Computed values

At the LAK on r2SCAN geometries level, an In atom (bonded to 5 O; to 6 O without the defect; 2.60 Å from the defect) at an O vacancy holding one H (charge -1; as H on metal; the missing O was bonded to 3 In; nearest metals In at 2.1 Å, In at 2.6 Å, In at 2.6 Å, Ga at 2.6 Å and Ga at 3.1 Å) in In-Ga-Zn oxide (amorphous, 2:1:3 metal atomic ratio) (remark: such values missed their lab check, which had only other elements; a learned potential made the glass; the structure isn't a minimum in HSE06; it may ionize in a larger cell; metals trap two of the electrons, and in HSE06 such forms are almost never as stable as charge +1) shows a ¹¹⁵In quadrupolar coupling constant C_Q of 279 MHz.
At the collision-limit rate theory on ωB97M-V//ωB97X-D3(BJ) level, Sc(OH)₂Cl + H₂O → Sc(OH)₃ + HCl (gas-phase protonolysis) (remark: this method missed its lab check on rates; no saddle was found, and the real rate may be far lower; a structure keeps a stray imaginary mode) shows an upper-bound log₁₀[k∞(100 °C)/(cm³ molec⁻¹ s⁻¹)] of -16.3, an upper-bound log₁₀[k∞(200 °C)/(cm³ molec⁻¹ s⁻¹)] of -14.8, an upper-bound log₁₀[k∞(300 °C)/(cm³ molec⁻¹ s⁻¹)] of -13.8 and an upper-bound log₁₀[k∞(400 °C)/(cm³ molec⁻¹ s⁻¹)] of -13.1.
According to r2SCAN with a full core hole, an O atom (neighbours Zn at 1.87 Å (which has 4 O), Zn at 1.89 Å (4 O), Zn at 1.89 Å (4 O)) in amorphous In-Zn oxide (In:Zn = 1:5) (defect-free, quenched sample 1, rearranged to a lower form, 1 eV broadening, energy scale calibrated to ZnO's measured peak) (remark: not checked against measurements; a learned potential made the glass) has an O K-edge absorption cross section at the 1st of 4 peaks of 0.88 Mb, an absolute height of the 2nd of 4 peaks in the oxygen K-edge absorption spectrum of 0.74 Mb, an O K-edge absorption cross section at the 3rd of 4 peaks of 0.45 Mb and a cross section at the 4th of 4 maxima in the O K-edge XANES of 0.51 Mb.
According to LDA + Kubo-Greenwood on PBEsol geometries, amorphous-phase Ni₆₀Al₁₅N₂₅ (melt-quenched, FM starting moments, ions held fixed, spin-resolved conductivities summed) (remark: the same calculation in PBEsol missed its lab check on glasses; spin mixing could raise it; some light atoms bonded to each other; a learned potential made the glass) has an electrical resistivity in the T → 0 limit of 217 μΩ cm.
According to HSE06 on r2SCAN+rVV10 geometries, an isolated slab with 8 metal-atom layers built from bulk ferroelectric Pca21 HfO₂ in the (101) orientation (polar axis ∥ c, biaxial strain ε = -1.5%, uncapped) (remark: this method missed its lab check; it may have no barrier to the lower form; only metastable; the k-mesh can miss a band edge) has an ionization energy from the bulk VBM at the positive polar surface of 6.01 eV and an ionization energy from the bulk VBM at the negative polar surface of 9.04 eV.
According to DFT-r2SCAN, a Ga atom (bonded to 4 O; 3.44 Å from the defect) at interstitial H (charge -1; as a hydroxyl; nearest metals Ga at 2.4 Å, Zn at 2.5 Å, Zn at 2.5 Å, Ga at 2.6 Å and Ga at 2.7 Å) in amorphous gallium zinc oxide with an atomic Ga:Zn ratio of 5:1 (remark: not checked against measurements; a learned potential made the glass; metals trap two of the electrons; includes a lasting rearrangement of the glass; without the cell's charged background, about 0.2 eV higher per unit of positive charge; with the core hole its sign may differ) has an initial-state Ga 1s core-level shift (CLS) from the mean Ga binding energy in the defect-free film of -0.05 eV and an initial-state chemical shift of the Ga 1s XPS binding energy from the same atom's defect-free value of 0.25 eV.
At the r2SCAN ΔSCF on HSE06+D3(BJ) geometries level, an O atom (bonded to 3 Hf at 2.03 to 2.24 Å; 2.1 Å from the defect's centre; 1.3 Å into the amorphous HfO2 from the interface) at an O vacancy (charge 0; 1.5 Å into the amorphous HfO2 from the interface) in a stack of amorphous HfO₂/monolayer WSe₂ stack (remark: atoms' shifts narrowly missed their lab check; one small model of the interface) shows an O 1s core-level shift (CLS) referenced to the same atom in the defect-free cell of 0.53 eV.
At the r2SCAN+rVV10 level, an O vacancy near the interface of HfO2/SiO2 on Si0.5Ge0.5(001) strained to Si (0.3 Å into the Si0.5Ge0.5 from interface 1, the upper (001) face of Si0.5Ge0.5 against SiO2, total charge 0, reaction: Si-Si + H2O → Si-OH + H-Si) (remark: one path at one site in one model; not checked against measurements) shows an initial-state energy, EIS, with the lone neutral site and H₂O in the gas phase as the energy zero of -1.84 eV, an ETS relative to neutral site + H₂O(g) of 1.37 eV and an energy change from the isolated neutral site and gaseous H₂O to the final state of -0.23 eV.